Task: estimate the LAK on r2SCAN geometries result for a Ga atom (bonded to 4 O; 2.40 Å from the defect) at interstitial H (charge +1; as a hydroxyl; nearest metals Ga at 2.4 Å, Zn at 2.4 Å, Ga at 2.9 Å, Zn at 3.0 Å and In at 3.3 Å) in amorphous In-Ga-Zn oxide (In:Ga:Zn = 2:1:2) (remark: such values missed their lab check; a learned potential made the glass).
Answer: ⁷¹Ga C_Q -11.4 MHz

Q: What does r2SCAN give for an O atom (bonded to 3 In and 1 Ga; 3.39 Å from the defect) at an O vacancy holding two H (charge +2; as one H on metal and a hydroxyl; the missing O was bonded to 4 In; nearest metals In at 2.1 Å, In at 2.2 Å, In at 2.5 Å, In at 2.6 Å and Ga at 3.6 Å) in non-crystalline In-Ga oxide of metal composition In:Ga = 2:1 (remark: such values missed their lab check; a learned potential made the glass)?
A: The ¹⁷O C_Q is -2.16 MHz and the ηQ is 0.50.

Task: estimate the r2SCAN result for an O atom (neighbours Ga at 1.81 Å (which has 4 O), Zn at 1.90 Å (4 O), Zn at 1.97 Å (5 O); 2.46 Å from the defect) at an O vacancy with two H 3.8 and 4.0 Å away (charge +1; as unbonded H and H on metal; the missing O was bonded to 3 Ga; the metals nearest to the vacant site are Ga at 1.7 Å, Ga at 2.1 Å, Ga at 2.5 Å, Ga at 3.0 Å and Ga at 3.4 Å) in non-crystalline Ga-Zn oxide of metal composition Ga:Zn = 5:1 (remark: a learned potential made the glass; this form is never the stable one in HSE06).
Answer: ¹⁷O a_iso -20.7 MHz, ¹⁷O HFC tensor principal value of least magnitude -10.0 MHz, ¹⁷O hyperfine coupling Ayy (intermediate-magnitude principal value) -10.1 MHz and largest-magnitude principal value of the ¹⁷O hyperfine tensor -42.1 MHz

Q: What does r2SCAN ΔSCF give for Rhᵢ in zinc blende gallium arsenide (charge -1, atom: As with 4 Ga at 2.40 to 2.55 Å and 1 Rh at 2.47 Å, 2.5 Å from the defect) (remark: such values missed their lab check; one k-point can split like atoms by about 0.3 eV)?
A: The As 3d core-level shift relative to the perfect crystal is -0.57 eV, the initial-state component of the arsenic 3d XPS chemical shift, referenced to the defect-free host is -0.43 eV and the final-state contribution to the As 3d core-level shift relative to the perfect crystal is -0.14 eV.

Q: What does HSE06 give for interstitial C near the SiO₂/4H-SiC interfaces on both polar faces (model 3) (1.9 Å inside 4H-SiC at interface 1 with SiO₂ (Si face, (0001)), bonds to 1 C plus 2 Si in the +2 charge state and to 4 Si in the -2 charge state) (remark: one site in one model; the defect moves or rebonds away from this site)?
A: The net spin moment of the cell at charge 0 is 0.00 μ_B, the C–Si bond length, the shortest bond of the C atom, in charge state 0 is 1.869 Å and the q_IAO(C), charge state 0 is -1.05 e.

Task: estimate the RPBE//rev-vdW-DF2 result for CH₃C(CH₂)NH₂_ads → CH₂C(CH₂)NH₂_ads + H_ads on aluminum-terminated NiAl(100) (remark: a much lower path may exist).
Answer: ETS − EIS, with the adsorbed reactant as initial state 1.28 eV and transition-state energy relative to the gas-phase reactant -0.30 eV

Q: What does r2SCAN give for a silicon vacancy near the interface between SiO₂ and Si(001) in model 3 (interface 1, 7.6 Å deep in Si, site with Si coordination number 4, μe at the VBM of Si, Si as the atomic reservoir) (remark: one site in one model; not checked against measurements)?
A: The formation energy, charge state +2 is 4.20 eV, the formation energy, charge state +1 is 3.83 eV, the formation energy, charge state 0 is 3.89 eV, the formation energy, charge state -1 is 4.30 eV and the formation energy, charge state -2 is 5.04 eV.

Q: What does RPBE give for rhenium cluster containing 2 atoms, supported on copper(111) (most stable structure located, not reacted with the substrate) (remark: the same calculation in r2SCAN+rVV10 missed its lab check)?
A: The binding energy per atom relative to isolated adatoms (positive = bound) is 1.36 eV, the energy cost of splitting off one atom as an isolated adatom is 2.72 eV, the E_form per atom (vs. bulk metal) is 3.40 eV and the E_bind per atom, free-atom reference (positive = stable) is 3.64 eV.

Task: estimate the HISS result for an O vacancy with added 2 H near the interface of SiO2 on GaN(1-100) (0.7 Å into the amorphous SiO2 from interface 1) (remark: one site in one model; the passivant doesn't stay bonded at the defect; includes a wider rearrangement of the stack; the same calculation in HSE06 missed its lab check).
Answer: (+4/+2) charge transition level above the VBM of GaN 0.25 eV

Q: What does r2SCAN give for an unsupported (101) film with a thickness of 1.17 nm, made of ditantalum silicide (Ta₂Si) (space group I4/mcm, tetragonal) (18 atomic layers thick, terminated on each side by Ta 0.34 Å above the next Si plane before relaxation, current in the [11̄1̄] direction at 300 K) (remark: not checked against measurements)?
A: The ballistic electrical conductance per unit transverse length is 4.63 G₀/nm, the ballistic conductance per unit cross-sectional area is 0.306 ×10¹⁵ S/m², the area-normalized ballistic conductance relative to bulk is 0.669 and the conductivity relative to bulk at the same constant relaxation time is 0.307.

Task: estimate the DD-PBE0 on HSE06 geometries result for C on O's site next to Cl on O's site in monoclinic ZrO2 (space group P21/c) (charge -2, spin 1/2, on the O site with 4 Zr at a mean 2.21 Å and the O site with 3 Zr at a mean 2.09 Å, about C1 symmetry, nucleus: O with 4 Zr at 2.15 to 2.28 Å, 3.75 Å from the atom with the most spin).
Answer: isotropic ¹⁷O hyperfine constant A_iso -0.63 MHz, electron–nuclear dipolar coupling constant T for ¹⁷O (A∥ = A_iso + 2T) -2.49 MHz and Voronoi spin population of the atom 0.024 electrons

Q: What does r2SCAN give for layered hexagonal (held flat) GaN with Mg on 16.7% of the cation sites and Ge on 16.7% of the cation sites (stress-free, one quasi-random Ga32Mg8Ge8N48 cell) (remark: not checked against measurements)?
A: The energy referenced to the wurtzite polymorph is 416.7 meV per formula unit.

Q: What does r2SCAN give for an O atom (bonded to 4 Zn; 3.13 Å from the defect) at an O vacancy (charge 0; the missing O was bonded to 2 Ga and 2 Zn; nearest metals Ga at 1.5 Å, Zn at 1.5 Å, Ga at 1.9 Å, Zn at 2.9 Å and Ga at 3.5 Å) in amorphous Ga-Zn oxide (Ga:Zn = 1:2) (remark: not checked against measurements; a learned potential made the glass; with the core hole its sign may differ)?
A: The ΔEB(O 1s, initial state) with respect to the pristine-film O average is -0.04 eV and the change in the atom's initial-state O 1s binding energy on introducing the defect is -0.15 eV.

Q: What does r2SCAN give for the Al(Ga)–Be(Ga) pair in wurtzite gallium nitride (charge 0, Cs symmetry, local vibrational mode: the highest of 8) (remark: may lie within the host's longitudinal optical band)?
A: The harmonic vibrational frequency is 756 1/cm.

Q: What does r2SCAN give for an ordered alloy with silver at a site fraction x = 1/16 on the molybdenum sublattice of molybdenum (Mo) (space group Im3̄m, cubic) (uncharged Mo₁₅Ag ordered cell, symmetry Pm-3m, pulled along [100] under uniaxial stress)?
A: The σ_true at 1% tensile strain is 3.16 GPa, the σ_true at 2.5% tensile strain is 7.52 GPa, the σ_true at 5% tensile strain is 13.8 GPa, the σ_true at 7.5% tensile strain is 18.9 GPa, the σ_true at 10% tensile strain is 22.3 GPa and the σ_true at 11.2% tensile strain is 23.1 GPa.

Q: What does RPBE ΔSCF on r2SCAN+rVV10 geometries give for a Hf atom (in a molecule with no bond to the surface; bonded to 4 I) of intact adsorbed HfI4 on Ru(0001), with a full layer of H in fcc hollows (coverage 0.99 per nm²) (remark: its lab check passed, but had no case like this; its calibration, in a metal, may not carry over; a charge-transfer final state, so the main line may lie higher; less sure for a transition metal in a compound)?
A: The Hf 4f7/2 binding energy (referenced to the Fermi level, calibrated to one measured line) is 16.35 eV.

Task: estimate the RPBE ΔSCF on r2SCAN+rVV10 geometries result for a surface Pt atom (bonded to 9 Pt, and to Mo of the adsorbate; 0.1 Å above the adsorbate-free surface's top heavy atom) beside the adsorbed product of the step MoOCl4 → MoOCl3* + Cl* on clean Pt(111) surface (surface concentration Γ = 0.94 nm⁻²) (remark: its lab check passed, but had no case like this; the program warned about the relaxation's electronic state; the product may have lower forms).
Answer: Pt 4f7/2 binding energy (referenced to the Fermi level, calibrated to one measured line) 71.45 eV and Pt 4f7/2 binding energy shift relative to the substrate peak 0.39 eV

Task: estimate the r2SCAN with HSE06 band edges result for In(Zn) in ordered Mg₀.₁₂₅Zn₀.₈₇₅Se (space group F4̄3m, cubic) (ordered alloy, Wyckoff 4b, NN: 4 Se, d_avg = 2.47 Å, Δμi = 0 vs. pure elements) (remark: not checked against measurements).
Answer: defect formation energy at mid-gap 0.34 eV and most stable charge state with the Fermi level at midgap 1 e

Q: What does transition-state theory on ωB97M-V//r2SCAN+rVV10 give for the reaction O-Ni(dmap)* + H2O → O-Ni(OH)* + Hdmap (co-reactant's ligand exchange; following O-H* + Ni(dmap)2 → O-Ni(dmap)* + Hdmap; the grafted Ni is bonded to one O of the surface; dmap = 1-dimethylamino-2-propoxo) on SiO₂(101) surface (α-cristobalite) bearing 4.9 OH/nm² as single silanols (1.63 nm² supercell) (remark: r2SCAN+rVV10 missed its lab check on barriers; a higher saddle may lie on the way; the products lie above the transition state; the reference surface isn't in its lowest form; the reference surface relaxed to a lower form)?
A: The log10(k/s⁻¹) from the adsorbed state at 400 °C is 9.7.

Task: estimate the RPBE on r2SCAN geometries result for Zn on Mo's site in MoC (space group P-6m2) (rich limits set by the pure elements or spontaneous vacancies, ignoring other compounds) (remark: not checked against measurements).
Answer: defect formation energy of dissolved Zn, Mo-rich chemical potentials, bulk Zn reference 4.10 eV and defect formation energy of dissolved Zn, C-rich chemical potentials, bulk Zn reference 3.73 eV

Q: What does optB86b-vdW on r2SCAN geometries give for Fe migration by the interstitial mechanism in MoP (space group P-6m2)?
A: The Fe magnetic moment in the lowest-energy configuration is 0 μ_B.

Q: What does ωB97M-V//r2SCAN+rVV10 give for iPrOH adsorbed on fluorinated anatase TiO2(101), with 5.2 terminal F and 5.2 bridging F per nm² (coverage 0.86 per nm², intact) (remark: not checked against measurements)?
A: The electronic adsorption energy ΔE_ads, exothermic negative is -0.67 eV.

Q: What does rev-vdW-DF2 on r2SCAN+rVV10 geometries give for one H2O molecule on free-standing graphene with a trivacancy (remark: r2SCAN+rVV10 missed its lab check on the few such cases measured; the molecule can also react with the sheet)?
A: The adsorption energy at the physisorption minimum (negative for binding) is -0.162 eV.

Task: estimate the PBEsol result for Co in place of Al at the Σ = 7 (321) symmetric tilt grain boundary (tilt axis [1̄11]) in CsCl-type RuAl (one segregated atom for every 1.00 nm² of boundary) (remark: not checked against measurements).
Answer: energy of the solute at its most stable segregation site minus that on a substitutional site in bulk RuAl -0.56 eV

Task: estimate the HSE06 on r2SCAN geometries result for an O atom (bonded to 3 In; 3.03 Å from the defect) at an O vacancy (charge +2; the missing O was bonded to 3 In and 1 Ga; nearest metals Ga at 2.3 Å, In at 2.6 Å, In at 2.6 Å, In at 2.6 Å and Zn at 2.7 Å) in amorphous In-Ga-Zn oxide (In:Ga:Zn = 4:1:1) (remark: such values missed their lab check; a learned potential made the glass).
Answer: ¹⁷O C_Q 5.25 MHz

Task: estimate the r2SCAN+rVV10 result for (001)-oriented polar orthorhombic Hf₀.₅Zr₀.₅O₂ (space group Pca2_1) between short-circuited titanium-terminated TiN(111) electrodes (8 cation planes thick, ordered alloy, rock-salt TiN strained to fit the film, single domain, polarization counted from cubic fluorite, with Al in place of all the outermost cations and 1/2 O removed for each outermost cation at its top interface, polarized toward the top interface) (remark: not checked against measurements; an interface reacted).
Answer: out-of-plane zero-field polarization of the structure at the film center, relative to cubic fluorite 51.2 μC/cm2, electric displacement field at the center of the film 50.3 μC/cm2 and through-thickness strain in the middle of the film relative to bulk strained to the same in-plane lattice 0.1 %

Task: estimate the rev-vdW-DF2 result for the reaction Ni(Cp)* + H* → Ni* + CpH* on Ni(111) (remark: this method missed its lab check; the saddle is only one stage's, and another may be higher; DFT didn't follow the whole path).
Answer: activation energy relative to the separately adsorbed reactants 1.16 eV

Q: What does PBEsol give for Cr(Zn) in B4 zinc oxide (defect charge +2, spin magnetic moment 2 μB)?
A: The chromium–oxygen distance for the 4 closest oxygen neighbors is 1.80 Å and the radial force constant kr between Cr and each of its 4 nearest O neighbours is 13.9 eV/Å².

Task: estimate the detailed balance with unit sticking on RPBE//rev-vdW-DF2 result for Cu(acac)2 adsorbed on Al-terminated θ-CuAl2(001) (acac: acetylacetonate) (remark: the same calculation in rev-vdW-DF2 missed its lab check on binding energies; the surface itself rearranges).
Answer: log10 of the rate constant for desorption in s⁻¹ at 200 °C -3.3, log10 of the rate constant for desorption in s⁻¹ at 300 °C 0.8 and log10 of the rate constant for desorption in s⁻¹ at 400 °C 3.6

Task: estimate the HISS result for a Si dangling bond (backed by two Si and one Ge) with added OH near the interface of HfO2/SiO2 on Si0.5Ge0.5(001) strained to Si (0.6 Å into the Si0.5Ge0.5 from interface 1, the upper (001) face of Si0.5Ge0.5 against SiO2) (remark: one site in one model; the site was built around H, so may be tight; a lower structure may be missing; its depth differs with its charge; not checked against measurements).
Answer: reaction energy for passivation exchanging atoms with gas-phase O₂ and H₂, Fermi level at mid-gap of Si₀.₅Ge₀.₅, exothermic negative -4.50 eV and ΔEr of passivation by H₂O releasing 1/2 H₂ (ΔEr < 0 exothermic), EF = midgap of Si₀.₅Ge₀.₅ -1.74 eV

Q: What does r2SCAN+rVV10 give for the reaction C3H8(g) → CH(CH3)2* + H* (dissociative adsorption; CH(CH3)2 goes to the Al atom and H to the N atom) at two bonded surface atoms (bare Al and bare N) on pristine AlN(112̄0) (cell area 1.07 nm²) (remark: charges from the smooth valence density)?
A: The q_Bader of the atoms that came from the gas, at the transition state is -0.24 e and the Bader charge summed over the atoms from the gas phase, adsorbed products is -0.35 e.

Task: estimate the DD-RSH-CAM result for Sb(Pb) in rock salt lead selenide (remark: a further charge may be stable; this method missed its lab check).
Answer: upper limit of the stable charge-state range 1 e and lowest charge state that is stable 0.00 e